Task: estimate the rev-vdW-DF2//r2SCAN+rVV10 result for the reaction In(CO)* + 3 F* → In vacancy + InF3(CO)(g) at a top In atom (originally bonded to 6 F) on InF3(01-12) (1.17 nm² cell) (remark: not checked against measurements).
Answer: etch product desorption energy 4.08 eV

Q: What does LAK on r2SCAN geometries give for an In atom (neighbours O at 2.01, 2.08 and 2.10 Å; nearest metal In at 3.16 Å; 1.67 Å from the defect) with the most spin in its sphere at an O vacancy (charge +1; the missing O was bonded to 3 In; nearest metals In at 1.7 Å, In at 2.2 Å, In at 2.3 Å, Ga at 3.1 Å and Zn at 3.4 Å) in amorphous In-Ga-Zn oxide (In:Ga:Zn = 2:3:1) (remark: not checked against measurements; a learned potential made the glass; the isotropic part lacks core polarization; this form is never the stable one in HSE06)?
A: The A_iso(¹¹⁵In) is 2880 MHz, the ¹¹⁵In hyperfine interaction along the principal axis of weakest coupling is 2788 MHz, the second-strongest principal hyperfine coupling to the indium-115 nucleus is 2795 MHz and the ¹¹⁵In hyperfine coupling tensor principal component (largest in magnitude) is 3059 MHz.

Q: What does r2SCAN on r2SCAN+rVV10 geometries give for a C atom (in a molecule with no bond to the surface; bonded to H, O and 2 C) of intact adsorbed iPrOH on Si(100)-(2×1), with one OH and one H on each dimer, and every OH on the same side of the row (coverage 0.85 per nm²)?
A: The ground-state Bader charge of C is 0.51 e, the Bader charge on C in the core-hole state, including the charge of the hole is -0.60 e and the increase in the adsorbate's Bader electron population with the core hole (an overestimate of the charge transfer) is 0.08.

Q: What does RPBE give for a 6-atom Ru cluster on TiN(111), with a full layer of O in the places of the next N (unreacted with the surface) (remark: the same calculation in r2SCAN+rVV10 missed its lab check; an idealized termination)?
A: The energy of the heaped or upright form less the flat-lying form is -2.99 eV.

Q: What does LAK on r2SCAN geometries give for an O atom (bonded to 1 In, 2 Ga and 1 Zn; 3.53 Å from the defect) at an O vacancy holding one H (charge -1; as H on metal; the missing O was bonded to 3 In and 1 Ga; nearest metals In at 1.6 Å, In at 1.8 Å, In at 2.2 Å, Zn at 3.5 Å and Ga at 3.6 Å) in amorphous InGaZnO4 (remark: such values missed their lab check; a learned potential made the glass; metals trap two of the electrons, and in HSE06 such forms are almost never as stable as charge +1)?
A: The nuclear quadrupole coupling constant C_Q of ¹⁷O is -2.35 MHz.

Q: What does LDA on rescaled PBEsol geometries give for the open step along [11-2] on the (111) surface of NiSi2 (fluorite structure, unreconstructed, terrace ending in a whole Si-Ni-Si layer, one layer high, from the vicinal (132) surface with terraces 7.6 Å wide, lowest-energy edge termination in PBEsol at midway chemical potentials, whose least coordinated atom is Si with 5 neighbours, stoichiometric) (remark: such dipoles came out smaller than the few measured ones)?
A: The step-induced dipole moment μ per edge repeat (μ > 0 lowers the work function) is -0.401 D.

Q: What does r2SCAN+rVV10 give for wurtzite-structure AlN containing 4.17 at.% magnesium and 4.17 at.% zirconium relative to total cations (stress-free, one quasi-random Al44Mg2Zr2N48 cell, uniform polarization reversal through the layered hexagonal structure)?
A: The average relative displacement of anions and cations on polarization reversal is 1.161 Å and the effective charge per anion over the polarization reversal path is -2.97 e.

Q: What does ωB97M-V/SMD//B3LYP-D4 with no outer waters give for aqueous [In(C2H8N2)(OH)(H2O)3]²⁺ (octahedral, singlet, ligand bound by 2 amine N; ligand, in any protonation state: ethylenediamine)?
A: The HOMO energy level (E_HOMO) is -10.851 eV, the lowest unoccupied molecular orbital (LUMO) energy (state may be diffuse) is 0.097 eV, the solvation energy from a continuum solvent model is -913.9 kJ mol⁻¹ and the dipole moment μ about the centre of mass is 9.31 D.

Task: estimate the scalar-relativistic PBE0 result for an isolated pair of neutral K and Ba atoms (lowest electronic state found, relative to the separate atoms) (remark: not checked against measurements).
Answer: interaction energy at a separation of 0.25 Å 10773.6 eV, interaction energy at a separation of 0.3 Å 6976.5 eV, interaction energy at a separation of 0.35 Å 4709.6 eV, interaction energy at a separation of 0.4 Å 3317.2 eV, interaction energy at a separation of 0.45 Å 2421.4 eV and interaction energy at a separation of 0.5 Å 1807.8 eV

Task: estimate the LAK on r2SCAN geometries result for an O atom (bonded to 1 In and 3 Zn; 2.71 Å from the defect) at interstitial H (charge -1; as a hydroxyl; nearest metals Zn at 2.5 Å, Zn at 2.5 Å, In at 2.5 Å, Zn at 2.6 Å and Zn at 2.8 Å) in amorphous In-Zn oxide (In:Zn = 1:2) (remark: such values missed their lab check; a learned potential made the glass; metals trap two of the electrons, and in HSE06 such forms are almost never as stable as charge +1).
Answer: nuclear quadrupole coupling constant C_Q of ¹⁷O -1.73 MHz

Q: What does PBEsol + Landauer transport give for S on the Al site at the Σ5 (310)[001] symmetric tilt grain boundary of L1_2 Al3Sc (1.89 solute atoms per nm²) (remark: the same calculation in r2SCAN missed its lab check on pure metals' clean boundaries; may not be converged)?
A: The solute-induced increase in specific grain boundary resistance is 0.47 fΩ m², the ASR (area-specific resistance) is 2.23 fΩ m², the average probability of electron reflection is 56.4 % and the specific Landauer conductance (per unit area) is 0.2532 ×10¹⁵ S/m².

Q: What does ωB97M-V//PBE0-D3(BJ) give for gaseous V(SiMe3)4?
A: The ground-state multiplicity is 2.

Q: What does PBEsol on r2SCAN geometries give for cobalt interstitial in amorphous SiO2 (charge -1, Fermi level at mid-gap, mean over cells' lowest sites) (remark: not checked against measurements; a learned potential made the glass)?
A: The insertion energy relative to bulk Co is 5.53 eV and the E_sol vs. isolated Co atom is -0.29 eV.

Q: What does DFT-r2SCAN give for polar orthorhombic (Pca21) ZrO2 with Ga on 6.25% of the cation sites and Ta on 6.25% of the cation sites (stress-free, one quasi-random Zr28Ga2Ta2O64 cell) (remark: not checked against measurements)?
A: The lattice parameter a is 5.294 Å, the b-axis lattice parameter is 5.042 Å and the c-axis lattice parameter is 5.077 Å.

Task: estimate the ωB97M-V with measured sublimation enthalpies result for the reaction 1/2 [Al(CH3)2Cl]2(g) + 1/3 [CuCl]3(g) → Cu(s) + Al(CH3)Cl2(g) + CH3(g) (remark: this method missed its lab check).
Answer: ΔrH(298 K) 1.33 eV

Task: estimate the r2SCAN+rVV10 result for one Na atom on free-standing monolayer 1H-MoS2 with two S vacancies, one in each face and as close as they can be (remark: this method missed its lab check).
Answer: −ΔE_ads at the most stable site, relative to the free atom 2.47 eV, energy at the penetration transition state, referenced to the free atom 3.90 eV, most favourable site energy per Na atom relative to bulk Na -1.33 eV, ETS for penetration vs. bulk Na 5.03 eV, most favourable site energy, adatom on the perfect sheet taken as zero -0.97 eV and energy of the penetration transition state referenced to the adatom on the pristine sheet 5.40 eV

Task: estimate the DFT-r2SCAN result for Ru diffusion by exchange with a vacancy in hexagonal Hf [P63/mmc] (on Hf's site, paired with a vacancy of Hf).
Answer: Ru magnetic moment in the lowest-energy configuration 0.0 μB, ΔV_rel (ground state) -17.9 Å3 and shortest Ru–Hf interatomic distance in the most stable configuration 2.68 Å

Task: estimate the rev-vdW-DF2 result for the band of the N-H stretch of hydrogen-bonded NH bonded to two Si (2 modes per cell) at the reacting site after the step N-H* + SiMe2(NMe2)2 → N-SiMe2(NMe2)* + HNMe2 on (0001) face of beta-Si3N4 carrying 6.0 NH2 sites and 6.0 NH sites per nm² (1.5 nm² cell) (remark: the product may have lower forms).
Answer: mean length of the bonds involved in the stretch 1.035 Å

Task: estimate the LAK on r2SCAN geometries result for an O atom (neighbours Ga at 1.98 Å (which has 5 O), In at 2.11 Å (5 O), In at 2.31 Å (5 O), In at 2.33 Å (4 O); 2.78 Å from the defect) at an O vacancy (charge +1; the missing O was bonded to 2 In and 1 Ga; nearest metals In at 2.0 Å, In at 3.0 Å, Ga at 3.1 Å, Ga at 3.2 Å and Ga at 3.3 Å) in indium gallium oxide (amorphous, 1 In per 1 Ga) (remark: not checked against measurements; a learned potential made the glass; this form is never the stable one in HSE06).
Answer: isotropic hyperfine interaction constant of the ¹⁷O nucleus -74.7 MHz, ¹⁷O hyperfine tensor eigenvalue closest to zero -64.4 MHz, intermediate-magnitude principal value of the ¹⁷O hyperfine tensor -64.7 MHz and largest-magnitude principal value of the ¹⁷O hyperfine tensor -95.2 MHz

Q: What does HSE06-D3(BJ)//r2SCAN+rVV10 give for the etch step (*O)3Si(OH) + HF(g) → (*O)3SiF + H2O(g) (HF replacing OH) on amorphous SiO2 surface with 1.4 free OH/nm² (at the Si that starts bonded to O at 1.62, O at 1.64, O at 1.64 and O at 1.66 Å, whose 1.62 Å bond breaks, 1.45 nm² cell) (remark: one patch of a glass that a learned potential made; one site of one small amorphous model; the surface is metastable, as it has a lower form)?
A: The theoretical energy gap Eg of the thin slab with its surface states prior to the reaction is 6.90 eV, the highest occupied orbital energy of the initial slab on the absolute vacuum scale is -8.95 eV and the LUMO level of the slab before the etch step (E_vac = 0) is -2.05 eV.

Task: estimate the DFT-HSE06 result for the H interstitial near the SiO2/4H-SiC(1-100) interface (2.9 Å into the 4H-SiC from interface 1, bonded to 1 C + 1 Si at charge +1, bonded to 3 Si at charge -1) (remark: one site in one model; its depth differs with its charge; this method missed its lab check; includes rebonding).
Answer: mass-weighted distortion ΔQ (+1/-1) 4.9 amu^½ Å

Q: What does rev-vdW-DF2 give for the dissociation of SiI2OCH(CH2N(CH3)2)(CH3)* into SiIOCH(CH2N(CH3)2)(CH3)* and I* on Ni/Si-terminated NiSi(111) (remark: not checked against measurements)?
A: The ΔrE for separately adsorbed species is -0.40 eV.

Q: What does r2SCAN+rVV10 give for CF3COOH adsorbed on W(110), with half a layer of O in threefold hollows (2×1) (coverage 0.88 per nm², intact)?
A: The E_def,surf is 0.44 eV, the distortion energy of the adsorbate, E_dist,ads is 3.58 eV, the adsorbate-surface interaction energy E_int at the adsorbed geometry is -5.54 eV and the non-local van der Waals contribution to the adsorption energy is -0.53 eV.

Task: estimate the optB88-vdW//rev-vdW-DF2 result for Si(CH3)3(N(C(CH3)(NCH3))(CH3)) adsorbed on the (0001) surface of ruthenium (remark: the same calculation in rev-vdW-DF2 missed its lab check).
Answer: adsorption energy ΔE_ads (exothermic negative) -2.05 eV and energy of formation from CH4(g), NH3(g), SiH4(g) and H2(g) 2.77 eV

Task: estimate the rev-vdW-DF2 result for Ir_5 cluster supported on a MoTe2 monolayer (lowest form found, unreacted with the surface) (remark: the same calculation in r2SCAN+rVV10 missed its lab check).
Answer: cluster binding energy per atom vs. separated adatoms on the surface (positive = bound) 1.33 eV, energy per atom relative to the bulk metal 2.73 eV and per-atom atomisation energy of the adsorbed cluster into gas-phase atoms, leaving the clean slab 4.98 eV

Q: What does PBE0-D3(BJ)//ωB97X-D3(BJ) give for the gas-phase dissociation InH2(NHMe) → InH(NHMe) + H (remark: not checked against measurements)?
A: The dissociation energy at 0 K is 2.93 eV.

Q: What does r2SCAN with a full core hole give for an O atom (neighbours In at 2.03 Å (which has 5 O), In at 2.09 Å (5 O), In at 2.19 Å (6 O); 2.68 Å from the defect) at an O vacancy (charge +2; the missing O was bonded to 3 In and 1 Ga; nearest metals Ga at 2.1 Å, In at 2.5 Å, In at 2.5 Å, In at 2.6 Å and Zn at 2.8 Å) in amorphous In-Ga-Zn oxide (In:Ga:Zn = 4:1:1) (1 eV broadening, energy scale calibrated to ZnO's measured peak) (remark: not checked against measurements; a learned potential made the glass)?
A: The oxygen K-edge photoabsorption cross section at peak 1 of 3 is 0.71 Mb, the O K-edge XAS peak cross-section (peak 2 of 3) is 0.79 Mb and the O K-edge XAS peak height (absolute cross section, 3rd of 3 peaks) is 0.87 Mb.

Q: What does HSE06-D3(BJ)//r2SCAN+rVV10 give for the ligand transfer F* + AlCl(CH3)2 → CH3* + AlFCl(CH3), which hands CH3 to a top Zn atom (originally bonded to 5 F) on ZnF2(110) (1.65 nm² cell) (remark: r2SCAN+rVV10 missed its lab check on barriers; a higher saddle may lie on the way)?
A: The forward activation barrier starting from the adsorbed reactant is 0.05 eV, the transition-state energy vs. reactants at infinite separation is -1.94 eV, the ETS − E_products(ads) is 0.00 eV and the overall energy barrier, desorption included (largest energy rise from any state to any later state) is 2.31 eV.

Task: estimate the DD-r2SCAN result for a substitutional P dopant paired with a substitutional B dopant in Ge (in its lowest form at each charge).
Answer: lowest eigenvalue of the elastic dipole tensor in charge state 0 (positive for lattice expansion) -12.9 eV, intermediate eigenvalue of the elastic dipole tensor in charge state 0 (positive for lattice expansion) -12.3 eV and largest eigenvalue of the defect force-dipole tensor at charge 0 (positive when the defect expands the lattice) -12.3 eV

Task: estimate the CCSD(T)//ωB97X-D3(BJ) result for electron-impact ion-pair formation from gas-phase Fe(C6H6) giving C6H6⁺ + Fe⁻ (remark: not checked against measurements; some of this molecule's thresholds have a large triples correction).
Answer: thermochemical threshold at 0 K 10.12 eV

Q: What does ωB97M-V without VV10//ωB97X-D3(BJ) give for gaseous InMe(dmp) (name: (3-dimethylaminopropyl)(methyl)indium)?
A: The permanent electric dipole moment is 3.51 D.

Q: What does r2SCAN-D4/SMD//B3LYP-D4 give for hydrolysis of the Si–Ge bond in the SiGe cluster model Si(GeH3)3-GeH3 by H2O in aqueous solution (3 further explicit waters, in pure water, direct path with no adduct) (remark: this method missed its lab check; rough, as its top isn't a saddle; ωB97M-V's barriers for Ge and SiGe are far above those from measured etch rates)?
A: The maximum Gibbs energy rise from the reactants or any minimum to a later transition state at 25 °C is 140.2 kJ mol⁻¹ and the log10 k (Eyring, per bond, k in s⁻¹, 25 °C, pure water) is -11.8.